{"compound": "gallium zinc oxide (amorphous, 1 Ga per 2 Zn)", "system": "O atom (bonded to 4 Zn; 3.59 Å from the defect) at interstitial H (charge +1; as a hydroxyl; nearest metals Zn at 2.5 Å, Zn at 2.5 Å, Zn at 2.7 Å, Zn at 2.9 Å and Zn at 3.2 Å)", "method": "LAK on r2SCAN geometries", "remark": "such values missed their lab check; a learned potential made the glass; includes a lasting rearrangement of the glass; the sign means little, as η is near 1", "quadrupole coupling C_Q of ¹⁷O [MHz]": -1.57}